single-layer SnS2 contacted by W(100) by r2SCAN+rVV10 (remark: the sheet didn't stay whole) → work of separation without relaxation 8.34 J/m2, sheet-to-surface distance 1.39 angstrom, WF of the contact 4.19 eV, vacuum level change (sheet-covered minus bare surface) 1.64 eV